Calculations on Y on C's site in C in Fd-3m (charge -1, no free-carrier scattering, 1e20 defects/cm³) with r2SCAN + T-matrix and Boltzmann transport (remark: this method missed its lab check on dopants that give free carriers) yield a lattice thermal conductivity at 300 K (free paths limited by boundaries to 20 nm) of 58.8 W/(m K), a lattice thermal conductivity at 300 K (free paths limited by boundaries to 100 nm) of 148 W/(m K) and a lattice thermal conductivity at 300 K (free paths limited by boundaries to 1000 nm) of 263 W/(m K).
Calculations on a zinc-on-gallium substitution in α-Ga<sub>2</sub>O<sub>3</sub> (1E20 defects/cc, defect charge -1, free-carrier scattering off) with PBEsol (partly with r2SCAN force constants) + T-matrix and Boltzmann transport (remark: the same calculation in r2SCAN missed its lab check on dopants that give free carriers; the defect's scattering is probably a little low) yield a lattice thermal conductivity at 300 K (perpendicular to c) of 14.7 W/(m K) and a lattice thermal conductivity at 300 K (along c) of 15.2 W/(m K).
Calculations on an iodine-on-phosphorus substitution in InP (1E20 defects/cc, defect charge +2, free-carrier scattering off) with PBEsol (partly with r2SCAN force constants) + T-matrix and Boltzmann transport (remark: the same calculation in r2SCAN missed its lab check on dopants that give free carriers; the defect's scattering is probably a little low) yield a lattice thermal conductivity at 300 K (free paths limited by boundaries to 20 nm) of 3.21 W/(m K), a lattice thermal conductivity at 300 K (free paths limited by boundaries to 100 nm) of 5.90 W/(m K) and a lattice thermal conductivity at 300 K (free paths limited by boundaries to 1000 nm) of 9.65 W/(m K).
With PBEsol (partly with r2SCAN force constants) + T-matrix and Boltzmann transport, we obtain for a carbon-on-aluminum substitution in alpha-Al<sub>2</sub>O<sub>3</sub> (charge state +1, off-center C, free-carrier scattering neglected, defect concentration 1×10²⁰ cm⁻³, directionally averaged) (remark: the same calculation in r2SCAN missed its lab check on dopants that give free carriers; the defect's scattering is probably a little low) a lattice thermal conductivity at 300 K (with only the defect's force-constant change) of 27.5 W/(m K).
With PBEsol (partly with r2SCAN force constants) + T-matrix and Boltzmann transport, we obtain for F on As's site in cubic BAs in F-43m (neutral, F relaxed off the site, 1e20 defects/cm³) (remark: the same calculation in r2SCAN missed its lab check; from a small supercell, whose images affect the defect strongly) a lattice thermal conductivity at 300 K (with only the defect's mass change) of 233 W/(m K) and a lattice thermal conductivity at 300 K (with only the defect's force-constant change) of 91.3 W/(m K).
With HSE06 (partly with r2SCAN force constants) + T-matrix and Boltzmann transport, we obtain for a calcium-on-magnesium substitution in MgO (with 1 × 10²⁰ cm⁻³ of charge-neutral defects) (remark: the same calculation in r2SCAN missed its lab check) a lattice thermal conductivity at 300 K (with only the defect's mass change) of 51.3 W/(m K) and a lattice thermal conductivity at 300 K (with only the defect's force-constant change) of 49.8 W/(m K).
With r2SCAN + T-matrix and Boltzmann transport, we obtain for a silicon-on-antimony substitution in AlSb (q = -1, no scattering by free electrons or holes) (remark: this method missed its lab check on dopants that give free carriers; the defect's scattering is probably a little low) a lattice thermal conductivity at 300 K (1e17 defects/cm³) of 62.6 W/(m K), a lattice thermal conductivity at 300 K (1e18 defects/cm³) of 61.2 W/(m K), a lattice thermal conductivity at 300 K (1e19 defects/cm³) of 52.8 W/(m K), a lattice thermal conductivity at 300 K (1e20 defects/cm³) of 32.2 W/(m K) and a lattice thermal conductivity at 300 K (1e21 defects/cm³) of 12.7 W/(m K).
Calculations on a fluorine-on-oxygen substitution in ZnInGaO<sub>4</sub> in R3m, no. 160 (ordered model, O site with 1 Ga and 3 Zn neighbors, q = +1, defect density 1e20 cm⁻³, without phonon-carrier scattering, isotropic average) with r2SCAN + T-matrix and Boltzmann transport (remark: this method missed its lab check on dopants that give free carriers; the defect's scattering is probably a little low; the real, disordered material conducts heat much less well) yield a lattice thermal conductivity at 300 K (with only the defect's force-constant change) of 21.6 W/(m K).
Calculations on a nitrogen-on-oxygen substitution in monoclinic HfO<sub>2</sub> in P2<sub>1</sub>/c, no. 14 (3-fold O site, q = -1, 1e20 cm⁻³ defects, no phonon-carrier scattering, isotropic average) with r2SCAN + T-matrix and Boltzmann transport (remark: this method missed its lab check on dopants that give free carriers; the host's anharmonic force constants fit less well than usual) yield a lattice thermal conductivity at 300 K (with only the defect's mass change) of 13.0 W/(m K).
Calculations on a gallium-on-indium substitution in bixbyite In<sub>2</sub>O<sub>3</sub> (In site with S<sub>6</sub> symmetry, charge state +2, free-carrier scattering neglected) with r2SCAN + T-matrix and Boltzmann transport (remark: this method missed its lab check on dopants that give free carriers; the defect's scattering is probably a little low; rough, as it's largely extrapolated to long waves; rough, as an atom is too loosely held to be harmonic) yield a lattice thermal conductivity at 300 K (1e21 defects/cm³) of 4.59 W/(m K).
Calculations on an yttrium-on-carbon substitution in 4H-SiC in P6<sub>3</sub>mc, no. 186 (4H crystal, defect of charge +3, Y shifted off the k-type C site as in a vacancy-interstitial complex, carrier-phonon scattering omitted, orientation-averaged) with PBEsol (partly with r2SCAN force constants) + T-matrix and Boltzmann transport (remark: the same calculation in r2SCAN missed its lab check on dopants that give free carriers; the defect's scattering is probably a little low; from a small supercell, whose images affect the defect strongly; sensitive to a small gap between the defect's levels) yield a lattice thermal conductivity at 300 K (1e17 defects/cm³) of 420 W/(m K), a lattice thermal conductivity at 300 K (1e18 defects/cm³) of 387 W/(m K), a lattice thermal conductivity at 300 K (1e19 defects/cm³) of 265 W/(m K) and a lattice thermal conductivity at 300 K (1e20 defects/cm³) of 113 W/(m K).
Calculations on interstitial chromium in zincblende BP in F-43m, no. 216 (with 1 × 10²⁰ cm⁻³ of charge-neutral defects) with PBEsol (partly with r2SCAN force constants) + T-matrix and Boltzmann transport (remark: the same calculation in r2SCAN missed its lab check; from a small supercell, whose images affect the defect strongly) yield a lattice thermal conductivity at 300 K (with only the defect's force-constant change, as if it had no mass) of 246 W/(m K).
With r2SCAN + T-matrix and Boltzmann transport, we obtain for a barium-on-gallium substitution in GaAs (1E20 defects/cm3 of charge -1, Ba relaxes away from the ideal site, phonon scattering by carriers not included) (remark: this method missed its lab check on dopants that give free carriers; the defect's scattering is probably a little low; rough, as an atom is too loosely held to be harmonic) a lattice thermal conductivity at 300 K (free paths limited by boundaries to 20 nm) of 4.82 W/(m K), a lattice thermal conductivity at 300 K (free paths limited by boundaries to 100 nm) of 8.21 W/(m K) and a lattice thermal conductivity at 300 K (free paths limited by boundaries to 1000 nm) of 11.2 W/(m K).
With HSE06 (partly with r2SCAN force constants) + T-matrix and Boltzmann transport, we obtain for a carbon-on-aluminum substitution in AlN (charge state -1, off-center C, phonon-carrier scattering neglected, directionally averaged) (remark: the same calculation in r2SCAN missed its lab check on dopants that give free carriers; the defect's scattering is probably a little low) a lattice thermal conductivity at 300 K (1e17 defects/cm³) of 340 W/(m K), a lattice thermal conductivity at 300 K (1e18 defects/cm³) of 335 W/(m K), a lattice thermal conductivity at 300 K (1e19 defects/cm³) of 298 W/(m K), a lattice thermal conductivity at 300 K (1e20 defects/cm³) of 177 W/(m K) and a lattice thermal conductivity at 300 K (1e21 defects/cm³) of 67.3 W/(m K).
With PBEsol (partly with r2SCAN force constants) + T-matrix and Boltzmann transport, we obtain for Sn on Ga's site in wurtzite GaN in P63mc (charge +1, no free-carrier scattering, averaged over directions) (remark: the same calculation in r2SCAN missed its lab check on dopants that give free carriers; the defect's scattering is probably a little low) a lattice thermal conductivity at 300 K (1e17 defects/cm³) of 224 W/(m K), a lattice thermal conductivity at 300 K (1e18 defects/cm³) of 223 W/(m K), a lattice thermal conductivity at 300 K (1e19 defects/cm³) of 211 W/(m K), a lattice thermal conductivity at 300 K (1e20 defects/cm³) of 152 W/(m K) and a lattice thermal conductivity at 300 K (1e21 defects/cm³) of 66.2 W/(m K).
Calculations on interstitial fluorine in GaP (1E20 defects/cc, defect charge -1, free-carrier scattering off) with PBEsol (partly with r2SCAN force constants) + T-matrix and Boltzmann transport (remark: the same calculation in r2SCAN missed its lab check on dopants that give free carriers; the defect's scattering is probably a little low) yield a lattice thermal conductivity at 300 K (free paths limited by boundaries to 20 nm) of 6.39 W/(m K), a lattice thermal conductivity at 300 K (free paths limited by boundaries to 100 nm) of 13.7 W/(m K) and a lattice thermal conductivity at 300 K (free paths limited by boundaries to 1000 nm) of 27.8 W/(m K).
Calculations on a tantalum-on-zinc substitution in ZnO (q = +3, defect density 1×10²⁰ cm⁻³, without phonon-carrier scattering, orientational average) with HSE06 (partly with r2SCAN force constants) + T-matrix and Boltzmann transport (remark: the same calculation in r2SCAN missed its lab check on dopants that give free carriers) yield a lattice thermal conductivity at 300 K (with only the defect's mass change) of 34.8 W/(m K).
With r2SCAN + T-matrix and Boltzmann transport, we obtain for Pt on Ge's site in diamond-cubic Ge in Fd-3m (neutral, 1e20 defects/cm³) (remark: this method missed its lab check; rough, as its electronic state depends on the k-points) a lattice thermal conductivity at 300 K (free paths limited by boundaries to 20 nm) of 5.95 W/(m K), a lattice thermal conductivity at 300 K (free paths limited by boundaries to 100 nm) of 10.0 W/(m K) and a lattice thermal conductivity at 300 K (free paths limited by boundaries to 1000 nm) of 13.0 W/(m K).
Calculations on a magnesium-on-boron substitution in BN in F-43m, no. 216 (q = +1, 2 unpaired spins, without phonon-carrier scattering) with PBEsol (partly with r2SCAN force constants) + T-matrix and Boltzmann transport (remark: the same calculation in r2SCAN missed its lab check on dopants that give free carriers; the defect's scattering is probably a little low; leaves out scattering by the defect's spin or reorientation; rough, as its spin state depends on the k-points) yield a lattice thermal conductivity at 300 K (1e17 defects/cm³) of 865 W/(m K), a lattice thermal conductivity at 300 K (1e18 defects/cm³) of 836 W/(m K), a lattice thermal conductivity at 300 K (1e19 defects/cm³) of 686 W/(m K), a lattice thermal conductivity at 300 K (1e20 defects/cm³) of 370 W/(m K) and a lattice thermal conductivity at 300 K (1e21 defects/cm³) of 129 W/(m K).
Calculations on a germanium-on-aluminum substitution in AlAs (q = +1, no scattering by free electrons or holes) with PBEsol (partly with r2SCAN force constants) + T-matrix and Boltzmann transport (remark: the same calculation in r2SCAN missed its lab check on dopants that give free carriers; the defect's scattering is probably a little low) yield a lattice thermal conductivity at 300 K (1e17 defects/cm³) of 70.5 W/(m K), a lattice thermal conductivity at 300 K (1e18 defects/cm³) of 70.1 W/(m K), a lattice thermal conductivity at 300 K (1e19 defects/cm³) of 66.8 W/(m K), a lattice thermal conductivity at 300 K (1e20 defects/cm³) of 48.8 W/(m K) and a lattice thermal conductivity at 300 K (1e21 defects/cm³) of 21.3 W/(m K).
Calculations on Fe on Sn's site in rutile SnO2 in P42/mnm (charge +1, 3 unpaired electrons, no free-carrier scattering, 1e20 defects/cm³) with HSE06 (partly with r2SCAN force constants) + T-matrix and Boltzmann transport (remark: the same calculation in r2SCAN missed its lab check on dopants that give free carriers; the defect's scattering is probably a little low; leaves out scattering by the defect's spin or reorientation; the change in the bonds probably reaches beyond the atoms calculated) yield a lattice thermal conductivity at 300 K (perpendicular to c) of 33.3 W/(m K) and a lattice thermal conductivity at 300 K (along c) of 47.9 W/(m K).
With r2SCAN + T-matrix and Boltzmann transport, we obtain for a rhenium-on-silicon substitution in zincblende Ge<sub>0.5</sub>Si<sub>0.5</sub> (ordered approximant, net defect charge -1 e, e-ph scattering omitted) (remark: this method missed its lab check on dopants that give free carriers; the real, disordered material conducts heat much less well) a lattice thermal conductivity at 300 K (1e17 defects/cm³) of 126 W/(m K), a lattice thermal conductivity at 300 K (1e18 defects/cm³) of 116 W/(m K), a lattice thermal conductivity at 300 K (1e19 defects/cm³) of 82.7 W/(m K), a lattice thermal conductivity at 300 K (1e20 defects/cm³) of 38.9 W/(m K) and a lattice thermal conductivity at 300 K (1e21 defects/cm³) of 13.0 W/(m K).
Calculations on Sn on Si's site in beta-Si3N4 in P63/m (neutral, averaged over directions) with PBEsol (partly with r2SCAN force constants) + T-matrix and Boltzmann transport (remark: the same calculation in r2SCAN missed its lab check; may not be converged in the phonon mesh; this method makes the pure crystal's conductivity far too high) yield a lattice thermal conductivity at 300 K (1e17 defects/cm³) of 162 W/(m K), a lattice thermal conductivity at 300 K (1e18 defects/cm³) of 156 W/(m K), a lattice thermal conductivity at 300 K (1e19 defects/cm³) of 122 W/(m K) and a lattice thermal conductivity at 300 K (1e20 defects/cm³) of 58.0 W/(m K).
Calculations on In on Ge's site in rutile GeO2 in P42/mnm (charge -1, no free-carrier scattering, 1e20 defects/cm³, averaged over directions) with HSE06 (partly with r2SCAN force constants) + T-matrix and Boltzmann transport (remark: the same calculation in r2SCAN missed its lab check on dopants that give free carriers; the defect's scattering is probably a little low) yield a lattice thermal conductivity at 300 K (with only the defect's force-constant change) of 45.0 W/(m K).